We ran r²SCAN+rVV10+SOC on Ta9AsTe17 (Cm) and found that its density of states within about 0.4 eV of the Fermi level is 0.374 states/eV per atom.